DFT results

We ran r2SCAN+D3(BJ)-ATM on the Mg_Cu defect (site 1 of 2) in orthorhombic Cu2ZnSnO4 in Pmm2, no. 25 (1 in 8) and found that its spin polarisation in the vicinity of the Fermi level is 6.03 %, its net spin magnetic moment per cell is 2.767 Bohr magnetons and its largest atomic spin magnetic moment is 0.631 Bohr magnetons.

We ran Stillinger-Weber (force field) on rhombohedral HgZn4SeTe4 in R3m, no. 160 and found that its bulk elastic modulus is 54 GPa.

We ran r2SCAN meta-GGA on hexagonal ScTi3In3 (0001) in P63/m, no. 176 (11.7 Å film) and found that its mean nearest-neighbour (NN) spacing is 2.846 angstrom, its film thickness t from the outermost nuclear positions is 9.760 angstrom and its smallest interatomic separation is 2.769 angstrom.

When orthorhombic dibarium silicate in Pnma, no. 62 is calculated with BEEF-vdW, the ΔH_f is -3.10 eV atom⁻¹. Measurements on it find a formation enthalpy of -2284.9 kJ/mol (298 K).

We ran HSE12s on tetragonal ScFeSi (100) in P4/nmm, no. 129 (5.8 Å film) and found that its work function Φ is 3.92 eV.

We ran DFT (PBEsol) on cubic CaMgYZn (110) in F-43m, no. 216 (5.2 Å film) and found that its work function Φ is 3.21 eV.

When the V_Si^0 defect (site 2 of 4) in monoclinic Ge5Si2 in Cm, no. 8 (42-atom cell, Ge-rich) is calculated with DFT-LDA (remark: doubtful: it includes the strain energy of another functional's geometry), the E_form is 2.69 eV.

When the (001) surface of NaFeGe2O6 in C2/c (10.5 Å film) is calculated with r2SCAN meta-GGA (remark: not the ground state), the specific surface energy is 1.24 J m⁻².

When the V_F^0 defect in cubic potassium trifluorocuprate(II) (40-atom cell) is calculated with rev-vdW-DF2, the density of states within about 0.4 eV of the Fermi energy is 0.326 states/eV per atom.

We ran DFT (PBEsol) on tetragonal YbBi2O4Cl in P4/mmm, no. 123 and found that its density of states within about 0.4 eV of the Fermi energy is 0.503 states/eV per atom.

We ran r2SCAN meta-GGA on triclinic cadmium diarsenate (Cd2As2O7) in P-1, no. 2 and found that its ΔH_f is -1.44 eV atom⁻¹.

When Sb substituting for Si in Cd4SiSe6 in Cc (1 in 4) is calculated with r2SCAN meta-GGA, the cell length a is 13.07 angstrom, the b-axis lattice constant is 7.448 angstrom, the unit-cell edge length c is 13.01 angstrom, the mean dopant-site bond length (CN = 4) is 2.572 angstrom and the relative change in mean atomic volume is 1.207 %.